HSE06-D3(BJ)//r2SCAN+rVV10 gives the reaction O-BCl2* + H → O-BCl* + HCl (ligand's removal by a hydrogen atom; following O-H* + BCl3 → O-BCl2* + HCl; the grafted B is bonded to one O of the surface) on α-cristobalite SiO₂(101) with 4.9 Q3 silanols (single Si-OH) per nm² (1.63 nm² simulation cell) (remark: not checked against measurements) an activation energy with respect to the adsorbed reactant of 0.96 eV, an E_TS relative to separated reactants of 0.91 eV, a reverse barrier from the adsorbed products of 0.63 eV and an effective energy barrier including the desorption step (largest climb from any state to any later state) of 0.96 eV.
ωB97M-V//r2SCAN+rVV10 gives the etch step (*Si)GeH3 + HF(g) → *SiH + GeH3F(g) (HF breaking the last Ge-Si back bond) on Si(111) whose top-layer Si atoms each carry one H (in-plane supercell area: 1.15 nm2) (remark: r2SCAN+rVV10 missed its lab check on barriers) a reaction barrier with respect to the adsorbed reactant of 2.07 eV, a transition state energy with respect to the separated reactants of 1.94 eV and a reverse barrier from the adsorbed products of 2.10 eV.
optB88-vdW//r2SCAN+rVV10 gives the reaction PhPO3H2 → C6H6O3P* + H* (by C-H scission; PhPO3H2 = phenylphosphonic acid) on bare tungsten(110) (1.13 nm² periodic slab model) (remark: r2SCAN+rVV10 missed its lab check on barriers) an energy barrier with respect to the adsorbed state of 0.95 eV and an E_TS relative to the separated reactants of -2.61 eV.
r2SCAN+rVV10 predicts that the etch step SF6(g) → 4 F (each on 3 Mo) + SF2 (on 2 Mo) (SF6 breaking its S-F bond) on adsorbate-free Mo(110) (in-plane supercell area: 1.12 nm2) (remark: not checked against measurements) has a reaction barrier with respect to the adsorbed reactant of 0.08 eV, a transition state energy with respect to the separated reactants of -0.20 eV, a reverse barrier of 9.38 eV and an overall activation energy, taken as the largest climb from any state to a later one of 0.08 eV.
r2SCAN+rVV10 gives the reaction O-H* + HfI4 → O-HfI3* + HI (first ligand exchange) on monoclinic HfO₂(1̄11) ALD starting surface with 2.3 terminal hydroxyls and 2.3 bridging hydroxyls (OH) per nm² (1.31 nm² simulation cell) (remark: this method missed its lab check on barriers; a higher saddle may lie on the way; a lower path may exist; other bonds change too) an activation energy with respect to the adsorbed reactant of 1.19 eV and an effective energy barrier including the desorption step (largest climb from any state to any later state) of 1.35 eV.
r2SCAN+rVV10 gives the reaction O-H* + Mo(C6H6)2 → O-Mo(C6H6)(C6H6·H)* on amorphous WO3 with 4.1 OH per nm² (a model of tungsten's native oxide) (1.46 nm² cell) (remark: this method missed its lab check on barriers; a lower path may exist; a spin crossing wasn't calculated; an electron probably moves on adsorption; may be too low, as electrons probably enter the slab's coarsely sampled conduction band; one patch of a glass that a learned potential made; the adsorbed molecule is an ion; the path was followed in a higher electronic state) an energy barrier with respect to the adsorbed state of 1.25 eV.
rev-vdW-DF2//r2SCAN+rVV10 predicts that the reaction Ru(chd)(CO)3 → C9H7O3Ru* + H* (by C-H scission, on the surface's metal atoms; Ru(chd)(CO)3 = tricarbonyl(1,3-cyclohexadiene)ruthenium) at a full inhibitor layer of acetylacetone (enol) (bound by Hacac → C5H7O2* + ½ H2; 3.4 per nm²) on clean TiN(100) (1.78 nm² periodic slab model) (remark: not checked against measurements; from a constrained structure, not a true saddle; its electronic state is in doubt) has an energy barrier with respect to the adsorbed state of 5.27 eV.
ωB97M-V//r2SCAN+rVV10 predicts that the reaction CH3* + H* → CH4(g) (recombinative desorption) at a threefold atom at the trench's edge and the dimer atom that it bears (Ga-CH3 and As-H) on otherwise clean GaAs(001)-β2(2×4) (2.55 nm² cell) (remark: r2SCAN+rVV10 missed its lab check on barriers; a higher saddle may lie on the way; the surface rearranged as it relaxed) has an activation barrier of 2.08 eV and a reverse barrier from the adsorbed products of 2.18 eV.